First-principles data

Within transition-state theory on RPBE with r2SCAN+rVV10's prefactor, Y_1 on Ir(111) (remark: the same calculation in r2SCAN+rVV10 missed its lab check on barriers) is found to have a k_hop per path along the easiest direction (T = 25 °C) of 2.5e+08 s⁻¹, a k_hop per path along the easiest direction (T = 100 °C) of 1.5e+09 s⁻¹, a k_hop per path along the easiest direction (T = 250 °C) of 1.2e+10 s⁻¹ and a k_hop per path along the easiest direction (T = 400 °C) of 3.8e+10 s⁻¹.

Within transition-state theory on r2SCAN+rVV10, Nb_1 on Au(111) (remark: this method missed its lab check on barriers; the adatom is metastable, as it's lower once it enters or rearranges the surface; only a scale, as the barrier is under 3 kT) is found to have a k_hop per path along the easiest direction (T = 25 °C) of 1e+12 s⁻¹, a k_hop per path along the easiest direction (T = 100 °C) of 1.3e+12 s⁻¹, a k_hop per path along the easiest direction (T = 250 °C) of 1.7e+12 s⁻¹ and a k_hop per path along the easiest direction (T = 400 °C) of 2e+12 s⁻¹.

the Cu monomer on Ta(110) with a quarter of the first-layer atoms replaced by Bi was studied in transition-state theory on r2SCAN+rVV10 (remark: not checked against measurements; the search for paths was incomplete; a lower route may have been missed; the adatom is metastable, as it's lower once it enters or rearranges the surface; a saddle lies slightly off the traced path; probably depends on the cell's size; the added element's arrangement is assumed), where its k_hop per path along the easiest direction (T = 25 °C) equals 0.14 s⁻¹, its k_hop per path along the easiest direction (T = 100 °C) equals 68 s⁻¹, its k_hop per path along the easiest direction (T = 250 °C) equals 79000 s⁻¹ and its k_hop per path along the easiest direction (T = 400 °C) equals 4e+06 s⁻¹.

a single Ag adatom on Mo(110) under 3% of biaxial tension was studied in transition-state theory on r2SCAN+rVV10 (remark: not checked against measurements), where its k_hop per path along the easiest direction (T = 25 °C) equals 3.4e+08 s⁻¹, its k_hop per path along the easiest direction (T = 100 °C) equals 1.5e+09 s⁻¹, its k_hop per path along the easiest direction (T = 250 °C) equals 8.4e+09 s⁻¹ and its k_hop per path along the easiest direction (T = 400 °C) equals 2.2e+10 s⁻¹.

a single Cu adatom on 1L-WS₂ was studied in transition-state theory on HSE06//r2SCAN+rVV10 with r2SCAN+rVV10's prefactor (remark: the same calculation in r2SCAN+rVV10 missed its lab check on barriers; only a scale, as the barrier is under 3 kT), where its k_hop per path along the easiest direction (T = 250 °C) equals 4.2e+11 s⁻¹ and its k_hop per path along the easiest direction (T = 400 °C) equals 7.2e+11 s⁻¹.

Within transition-state theory on r2SCAN+rVV10, a single Mg adatom on 1L-MoSe₂ (remark: this method missed its lab check on barriers; only a scale, as the barrier is under 3 kT) is found to have a k_hop per path along the easiest direction (T = 100 °C) of 2.3e+11 s⁻¹, a k_hop per path along the easiest direction (T = 250 °C) of 5.3e+11 s⁻¹ and a k_hop per path along the easiest direction (T = 400 °C) of 8.3e+11 s⁻¹.

a single Sb atom adsorbed on clean GaN(101̄0) was studied in transition-state theory on rev-vdW-DF2 with r2SCAN+rVV10's prefactor (remark: the same calculation in r2SCAN+rVV10 missed its lab check on barriers), where its k_hop per path along the easiest direction (T = 25 °C) equals 0.081 s⁻¹, its k_hop per path along the easiest direction (T = 100 °C) equals 42 s⁻¹, its k_hop per path along the easiest direction (T = 250 °C) equals 51000 s⁻¹ and its k_hop per path along the easiest direction (T = 400 °C) equals 2.7e+06 s⁻¹.

Within transition-state theory on PBEsol with r2SCAN+rVV10's prefactor, a single Co adatom on bare wurtzite ZnO(10-10) (remark: the same calculation in r2SCAN+rVV10 missed its lab check on barriers; functionals disagree on its spin) is found to have a k_hop per path along the easiest direction (T = 25 °C) of 0.39 s⁻¹, a k_hop per path along the easiest direction (T = 100 °C) of 150 s⁻¹, a k_hop per path along the easiest direction (T = 250 °C) of 140000 s⁻¹ and a k_hop per path along the easiest direction (T = 400 °C) of 6.2e+06 s⁻¹.

Within transition-state theory on rev-vdW-DF2, a single S adatom on bare TiN(111), ending in Ti (remark: the same calculation in r2SCAN+rVV10 missed its lab check on barriers; the program warned about an electronic state) is found to have a k_hop per path along the easiest direction (T = 25 °C) of 3.4e+09 s⁻¹, a k_hop per path along the easiest direction (T = 100 °C) of 1.3e+10 s⁻¹ and a k_hop per path along the easiest direction (T = 250 °C) of 5.6e+10 s⁻¹.

a single Au adatom on Ag(111) under 3% of biaxial tension was studied in transition-state theory on r2SCAN+rVV10 (remark: not checked against measurements), where its k_hop per path along the easiest direction (T = 25 °C) equals 4.3e+10 s⁻¹.

Within transition-state theory on HSE06//r2SCAN+rVV10 with r2SCAN+rVV10's prefactor, a single Re adatom on clean α-Al₂O₃(0001) (remark: the same calculation in r2SCAN+rVV10 missed its lab check on barriers) is found to have a k_hop per path along the easiest direction (T = 25 °C) of 9.2e+08 s⁻¹, a k_hop per path along the easiest direction (T = 100 °C) of 4.1e+09 s⁻¹, a k_hop per path along the easiest direction (T = 250 °C) of 2.2e+10 s⁻¹ and a k_hop per path along the easiest direction (T = 400 °C) of 5.7e+10 s⁻¹.

Within transition-state theory on r2SCAN+rVV10 with rev-vdW-DF2's prefactor, Nb/β-Mo₂N(001) (single adatom, clean surface) (remark: this method missed its lab check on barriers; the adatom is metastable, as it's lower once it enters or rearranges the surface; the slab's magnetism may be an artefact) is found to have a k_hop per path along the easiest direction (T = 25 °C) of 36 s⁻¹, a k_hop per path along the easiest direction (T = 100 °C) of 5600 s⁻¹, a k_hop per path along the easiest direction (T = 250 °C) of 1.7e+06 s⁻¹ and a k_hop per path along the easiest direction (T = 400 °C) of 4.1e+07 s⁻¹.

a single Al adatom on graphene under 3% of biaxial tension was studied in transition-state theory on rev-vdW-DF2 with r2SCAN+rVV10's prefactor (remark: the same calculation in r2SCAN+rVV10 missed its lab check on barriers), where its k_hop per path along the easiest direction (T = 25 °C) equals 4.9e+10 s⁻¹.

a single cobalt adatom on copper (111) subjected to 3% in-plane biaxial compression was studied in transition-state theory on RPBE with r2SCAN+rVV10's prefactor (remark: not checked against measurements; only a scale, as the barrier is under 3 kT), where its k_hop per path along the easiest direction (T = 25 °C) equals 8.8e+11 s⁻¹, its k_hop per path along the easiest direction (T = 100 °C) equals 1e+12 s⁻¹, its k_hop per path along the easiest direction (T = 250 °C) equals 1.3e+12 s⁻¹ and its k_hop per path along the easiest direction (T = 400 °C) equals 1.4e+12 s⁻¹.

a single Re adatom on bare θ-TaN(0001), ending in Ta was studied in transition-state theory on RPBE with rev-vdW-DF2's prefactor (remark: the same calculation in r2SCAN+rVV10 missed its lab check on barriers), where its k_hop per path along the easiest direction (T = 25 °C) equals 2.2e+06 s⁻¹, its k_hop per path along the easiest direction (T = 100 °C) equals 3.5e+07 s⁻¹, its k_hop per path along the easiest direction (T = 250 °C) equals 8.1e+08 s⁻¹ and its k_hop per path along the easiest direction (T = 400 °C) equals 4.6e+09 s⁻¹.

Within transition-state theory on rev-vdW-DF2, an isolated Re atom adsorbed on bare α-SiO₂(0001) terminated by Si–O–Si siloxane bridges (remark: the same calculation in r2SCAN+rVV10 missed its lab check on barriers; the search for paths was incomplete; the adatom is metastable, as it's lower once it enters or rearranges the surface; a saddle lies slightly off the traced path; the prefactor is assumed, and may be tenfold off; only a scale, as the barrier is under 3 kT) is found to have a k_hop per path along the easiest direction (T = 25 °C) of 2.3e+12 s⁻¹, a k_hop per path along the easiest direction (T = 100 °C) of 3.5e+12 s⁻¹, a k_hop per path along the easiest direction (T = 250 °C) of 6.1e+12 s⁻¹ and a k_hop per path along the easiest direction (T = 400 °C) of 9e+12 s⁻¹.